{"compound": "a-InGaZnO (In:Ga:Zn = 3:1:2)", "system": "O atom (neighbours In at 2.10 Å (which has 5 O), In at 2.19 Å (5 O), In at 2.20 Å (6 O), In at 2.22 Å (6 O)), defect-free, quenched sample 1", "method": "r2SCAN", "remark": "not checked against measurements; a learned potential made the glass", "initial-state O 1s core-level binding energy shift relative to the O average in the defect-free film [eV]": 0.29}
{"compound": "clean (0001) surface of ruthenium", "system": "Mo atom (in C12H10Mo; bonded to 10 C, and to 2 Ru of the surface) of reacted Mo(C6H6)2 (split into C12H10Mo (on Ru) and 2 × H (on Ru)), coverage 0.99 per nm²", "method": "RPBE ΔSCF on r2SCAN+rVV10 geometries", "remark": "not checked against measurements; other products may be lower; less sure for a transition metal in a compound", "Mo 3d5/2 BE shift from Mo with 12 bonded C neighbors in Mo(C6H6)2 vapor (WF of the adsorbate-free surface added) [eV]": 0.37}
{"compound": "bond scission of adsorbed BCl2 that gives BCl* and Cl* on copper (111)", "method": "harmonic transition-state theory on r2SCAN+rVV10//rev-vdW-DF2", "remark": "the same calculation in rev-vdW-DF2 missed its lab check on barriers", "log10 k_fwd (s⁻¹) at 200 °C": 11.0, "log10 k_fwd (s⁻¹) at 300 °C": 11.3, "log10 k_fwd (s⁻¹) at 400 °C": 11.5, "log10(k_rev/s⁻¹) at 300 °C, per site at unit coverages": 6.3}
{"compound": "monoclinic GaInO4Zn", "space_group": "P2/m", "system": "W_In center, with its cations ordered, in its lowest form at each charge", "method": "r2SCAN", "remark": "a doubtful state; not checked against measurements", "minimum principal component of the elastic dipole tensor, charge state +3, Fermi level at the valence band maximum (positive for expansion) [eV]": -4.1, "median eigenvalue of P_ij for q = +3 and E_F = E_v (positive = lattice expansion) [eV]": 7.0, "highest elastic dipole principal value for the defect with charge +3, Fermi level at the top of the valence band (expansion positive) [eV]": 21.4}